Calculated properties

With DFT (PBEsol), we obtain for ThLi2N2 (#147) (9 GPa) a lowest q = 0 optical phonon frequency ν_opt (minus sign if imaginary) of 21.52 1/cm, an average high-frequency dielectric constant of 7.229, a static refractive index n(0) averaged over directions of 2.689 and a double refraction (ne − no) of -0.389.
Calculations on ordered AlP0.5As0.5 (#8) with PET-OMat-S (machine-learned potential) yield a lowest q = 0 optical phonon frequency ν_opt (minus sign if imaginary) of 75.37 1/cm.